Computed values

a single Fe adatom on Mo(110) by transition-state theory on r2SCAN+rVV10 (remark: this method missed its lab check on barriers) → rate constant k_hop(25 °C) per path, easiest direction 250000 s⁻¹, rate constant k_hop(100 °C) per path, easiest direction 6e+06 s⁻¹, rate constant k_hop(250 °C) per path, easiest direction 2.2e+08 s⁻¹, rate constant k_hop(400 °C) per path, easiest direction 1.7e+09 s⁻¹
single Cu atom on suspended pristine single-layer h-BN, 6% biaxial tension applied, where it lands by r2SCAN+rVV10 → QB(Cu) 0.02 e, site-projected moment of Cu (Hirshfeld scheme) 0.82 μB, spin moment of the whole cell (N↑ − N↓) 1 μB, shortest Cu–N interatomic distance 2.04 Å
W(CO)6 adsorbed on the bare a-InGaZnO4 surface (a = amorphous), coverage 0.86 per nm², intact by r2SCAN+rVV10 (remark: one small patch, and a learned potential made the glass; a bond of the surface opens) → shortest bond from adsorbate W to surface Ga 2.72 Å, shortest bond from adsorbate O to surface Zn 2.05 Å, shortest bond from adsorbate C to surface O 1.31 Å, largest Δd(W-C) on adsorption 0.228 Å, largest Δd(C-O) on adsorption 0.115 Å
In3AlAs4 (P-43m), Sn-on-Al substitution, an ordered alloy by DD-RSH-CAM (remark: this method missed its lab check) → max. stable charge state q 1 e, lowest stable defect charge state 0.00 e